Simulation summary

With PBEsol, we obtain for Co-for-Si substitution at the CSL interface of B20 CoSi(001) and TiN(111) (Ti-terminated) (one antisite atom per 1.15 nm², matched at 6:15 surface cells, rotated by 0°, TiN strained by 1.5% and -2.4%) (remark: not checked against measurements; an idealized interface, with no sites tried inside the TiN; the interface was relaxed in a higher electronic state) an impurity segregation energy at the most favourable site with respect to a substitutional lattice site in bulk CoSi (negative = exothermic) of -0.91 eV. Calculations on substitutional P on the Co site at the CSL interface of B20-type CoSi(001) against O-terminated α-quartz SiO2(0001) (one solute atom per 1.54 nm², matched at 8:7 surface cells, rotated by 0°, SiO2 strained by 2.9% and 1.8%) with r²SCAN (remark: not checked against measurements; an idealized interface, with no sites tried inside the SiO2; the partner has distorted; the host has moments that may be an artifact; the interface was relaxed in a higher electronic state; the solute relaxes over 1 Å off that site) yield an impurity segregation energy at the most favourable site with respect to a substitutional lattice site in bulk CoSi (negative = exothermic) of -4.93 eV. Calculations on Cl substituting for Si at the coincidence interface of B20 CoSi(001) with Ta-terminated WC-type TaN(0001) (substituting on the most open Si site, one solute atom per 1.54 nm², matched at 8:21 surface cells, rotated by 0°, TaN strained by -0.5% and -1.5%) with r²SCAN (remark: not checked against measurements; an idealized interface, with no sites tried inside the TaN; the host has moments that may be an artifact; the interface was relaxed in a higher electronic state) yield an energy change on moving the solute from a substitutional site in bulk CoSi to the segregation site of -2.25 eV.